First-principles data

tetragonal CdGeAs2 (101)/tetragonal CdSnP2 (101) heterojunction, fit 2 by HSE06 (remark: not checked against measurements) → VBO (CdGeAs2 relative to CdSnP2) 0.41 eV, CBO (CdGeAs2 relative to CdSnP2) -0.34 eV
PtSe2/InSe vdW heterojunction by r2SCAN+rVV10 with HSE06 band edges (remark: this method failed a lab check: barrier for holes) → VBO (InSe relative to PtSe2) -0.606 eV
PdSi on InAs(110) by r2SCAN with HSE06 band edges (remark: this method failed a lab check: a barrier's change between two contacts on one III–V crystal; this method failed a lab check: a barrier's change between two nitrides or other such compounds on Si or Ge) → Schottky barrier Φn -0.46 eV, Schottky barrier Φp 0.71 eV
Zn/4H-SiC (000-1) interface by r2SCAN with HSE06 band edges (remark: this method failed its lab check) → Schottky barrier Φn 2.76 eV, Schottky barrier Φp 0.37 eV